Calculated properties

At the DFT-HSE06 level, a sheet of SnGeS2Se2 shows a computed lowest direct band-gap energy E_dir of 1.131 eV. At the PBEsol+D3(BJ) level, Zn3HgCdTe5 (Cm, no. 8) shows a computed lowest direct band-gap energy E_dir of 0.590 eV. At the DFT-r2SCAN level, AlScO3 (Cm, no. 8) (uniaxially strained by -2.4% along [100]) shows a computed lowest direct band-gap energy E_dir of 3.696 eV. According to DFT-r2SCAN, a sheet of TlBr has a computed lowest direct band-gap energy E_dir of 3.549 eV. According to rVV10, CO2-V has a computed lowest direct band-gap energy E_dir of 7.962 eV. At the BLYP level, MgLiP (P4/nmm, no. 129) shows a computed lowest direct band-gap energy E_dir of 1.992 eV. According to DFT-r2SCAN, BiNaO2 (P21/m, no. 11) has a computed lowest direct band-gap energy E_dir of 2.132 eV. According to DFT-HSE06, a 2D form of Ti2Se3S (isotropic in-plane strain of +3%) has a computed lowest direct band-gap energy E_dir of 1.711 eV. At the DFT (LDA) level, Pd2TeSeS2 (Pc, no. 7) (uniaxially strained by +2.4% along [001]) shows a computed lowest direct band-gap energy E_dir of 0.922 eV. At the DFT (LDA) level, Ga2PCl (P-6m2) shows a computed lowest direct band-gap energy E_dir of 0.426 eV. At the DFT-HSE06 level, MoSeTe (P-6m2, no. 187) (+0.75% equibiaxial strain in (0001)) shows a computed lowest direct band-gap energy E_dir of 1.442 eV. At the r2SCAN+D3(BJ) level, K2Na2OI2 (I4/mmm) (+2.4% biaxial strain in the (001) plane) shows a computed lowest direct band-gap energy E_dir of 1.973 eV.